{"compound": "tetragonal SrH₂", "space_group": "P4/nmm, no. 129", "method": "HSE06 hybrid DFT", "magnetic moment [Bohr magnetons per atom]": 0.00}
{"compound": "triclinic NbS₂ICl", "space_group": "P1̄, no. 2", "method": "r²SCAN+rVV10", "magnetic moment [Bohr magnetons per atom]": 0.00}
{"compound": "η-Hf₃N₂", "space_group": "R3̄m, no. 166", "method": "r2SCAN meta-GGA", "magnetic moment [Bohr magnetons per atom]": 0.00}
{"compound": "trigonal Ge₃Sb₂Te₅I₂", "space_group": "P3̄m1, no. 164", "method": "r²SCAN+D4", "magnetic moment [Bohr magnetons per atom]": 0.00}
{"compound": "triclinic GaAlP₂N₄", "space_group": "P1, no. 1", "method": "HSE06 hybrid DFT", "magnetic moment [Bohr magnetons per atom]": 0.00}
{"compound": "Rb3LuP2", "space_group": "Ibam", "method": "r²SCAN+rVV10", "magnetic moment [Bohr magnetons per atom]": 0.00}
{"compound": "orthorhombic ZrAsTe", "space_group": "Immm, no. 71", "method": "r2SCAN meta-GGA", "magnetic moment [Bohr magnetons per atom]": 0.00}
{"compound": "tetragonal Ag₂MgGeTe₄", "space_group": "I4̄, no. 82", "method": "r²SCAN+rVV10", "magnetic moment [Bohr magnetons per atom]": 0.00}
{"compound": "rhombohedral NiGeS", "space_group": "R3, no. 146", "method": "r2SCAN meta-GGA", "magnetic moment [Bohr magnetons per atom]": 0.00}
{"compound": "triclinic BaTeO₃", "space_group": "P1̄, no. 2", "method": "r2SCAN meta-GGA", "magnetic moment [Bohr magnetons per atom]": 0.00}
{"compound": "Sr3Tl2Br2", "space_group": "I4/mmm", "method": "r²SCAN+rVV10", "magnetic moment [Bohr magnetons per atom]": 0.00}
{"compound": "tetragonal MnF₄", "space_group": "P4₃2₁2, no. 96", "method": "r²SCAN+U", "magnetic moment [Bohr magnetons per atom]": 0.00}
{"compound": "rhombohedral SbTe₃", "space_group": "R3̄m, no. 166", "method": "r²SCAN+rVV10", "magnetic moment [Bohr magnetons per atom]": 0.00}
{"compound": "ScTh2TaO8", "space_group": "P2", "method": "r2SCAN meta-GGA", "magnetic moment [Bohr magnetons per atom]": 0.00}
{"compound": "tetragonal Mg₂Pt₂Al₅B", "space_group": "P4/mbm, no. 127", "method": "r2SCAN meta-GGA", "magnetic moment [Bohr magnetons per atom]": 0.00}
{"compound": "Ge2OCl2", "space_group": "C2/m", "method": "r²SCAN+rVV10", "magnetic moment [Bohr magnetons per atom]": 0.00}